DFT results

Crystal	Symmetry	System	Theory	Ionization energy [eV]
titanium(IV) sulfide (TiS$_2$)	P6$_3$mc, #186	2D slab, 1-layer	optPBE-vdW	6.01